r²SCAN run on tetragonal ZnErAsSe(001) slab (P4/nmm) finished: surface energy per unit area = 0.50 J/m2
r²SCAN run on trigonal Mg₂SrSb₂(202̄1) slab (P3̄m1) finished: surface energy per unit area = 0.59 J/m2
r²SCAN run on TaSi15B8P8 (C2), (100) surface finished: surface energy per unit area = 1.51 J/m2
r²SCAN run on ThHfN2 (R-3m), (10-11) surface finished: surface energy per unit area = 1.94 J/m2
r²SCAN run on triclinic Ag₁₆Ge₇RuO₂₄(110) slab (P1) finished: surface energy per unit area = 0.77 J/m2
r²SCAN run on cubic Cu₄PdGd(311) slab (F4̄3m) finished: surface energy per unit area = 1.52 J/m2
r²SCAN run on monoclinic Al₄Ta₁₁(201̄) slab (P2/m) finished: surface energy per unit area = 2.63 J/m2
r²SCAN run on triclinic Zr₁₅CoO₃₂(100) slab (P1) finished: surface energy per unit area = 1.34 J/m2
r2SCAN+rVV10 run on sodalite-type Al₆Ca₄O₁₃(100) slab finished: surface energy per unit area = 1.77 J/m2
r2SCAN+rVV10 run on cubic PdSc(221) slab (Pm3̄m) finished: surface energy per unit area = 1.67 J/m2
r²SCAN run on tetragonal NbTi₄C₄(001) slab (I4/m) finished: surface energy per unit area = 1.85 J/m2
r2SCAN+rVV10 run on CdBe4Te5 (I-4), (120) surface finished: surface energy per unit area = 0.51 J/m2